Calculated properties

crystal; space group; theory; remark; mixing energy relative to TiSi3O8 and TiSn3O8 in the P3m1 structure [meV per atom]
SnTiSi2O8; P3m1; WC; doubtful: it includes the strain energy of another functional's geometry; 1.574
TiSn2SiO8; P3m1; DFT (r2SCAN); doubtful: it includes the strain energy of another functional's geometry; 11.04